DFT results

compound, space group, system, method, remark, result
monoclinic ZrO2, P21/c, C on O's site next to interstitial H, DFT-r2SCAN, C_O–H_i(+5) may not be converged, charge-state transition level (5+/3+) referenced to the VBM 1.43 eV
Sc2S3, No. 70, "vacancy on the S sublattice, site 16e at 0.37 0.12 0.12", DFT-HSE06, further charges may be stable, charge-state transition level (2+/+) referenced to the VBM 1.91 eV; charge-state transition level (2+/+) under the CBM 0.08 eV; charge-state transition level (+/0) referenced to the VBM 1.97 eV; charge-state transition level (+/0) under the CBM 0.02 eV
ferroelectric LiNbO3, No. 161, Ti at an interstitial site, r²SCAN with HSE06 band edges, -, no. of unpaired electrons for defect charge +4 0.00; no. of unpaired electrons for defect charge +3 1; no. of unpaired electrons for defect charge +2 0.00
Li2CuW2O8, No. 2, "(2-10) surface, terminated by O (out of CuO4) over LiO2, W, CuO3 (out of CuO4) and W, from the bulk band edges", DFT-HSE06, -, ionization energy 8.97 eV
ZnSb2O6, No. 136, "H at an interstitial site, in the growth that favours it most", r²SCAN with HSE06 band edges, -, formation energy ΔE_f with the Fermi level at the center of the bandgap -0.58 eV
zinc-blende GaAs, F-43m, O on As's site next to Si on As's site, DFT-r2SCAN, -, "lowest calculated energy vs. the NN pair (charge 0, separation 5.67 Å) 0.19 eV"
Sr2Cu3O4Cl2, No. 139, "(103) surface, terminated by O2Cl over Sr, from the bulk band edges", DFT-HSE06, -, ionization energy 5.55 eV
Ba2MgMoO6, No. 225, "Dy dopant on a Ba site, in the growth that favours it most", r²SCAN with HSE06 band edges, further charges may be stable, formation energy ΔE_f with the Fermi level at the center of the bandgap 0.17 eV
ZrPd0.75Ir0.25Ge, No. 62, random mixed crystal, DFT-r2SCAN, -, heat of mixing 9.4 meV atom⁻¹; regular-solution interaction parameter 0.151 eV per shared site; mass density 9.48 g/cm3; (V − V_Vegard)/V_Vegard -0.1 %
C7H6AgF3N4O3S, No. 4, "(100) surface, terminated by CO over F, from the bulk band edges", r²SCAN+rVV10, -, CBM depth below vacuum 1.59 eV
BaPdTe, No. 194, "(10-12) surface, terminated by PdTe over 2 Ba", r²SCAN+rVV10, -, outward shift δz of outer Pd atoms with respect to mid-slab -0.43 Å; outward shift δz of outer Te atoms with respect to mid-slab -0.01 Å
NaBeAs, No. 194, "(11-24) surface, terminated by NaBeAs over NaBeAs, from the bulk band edges", DFT-r2SCAN, -, ionization energy 4.47 eV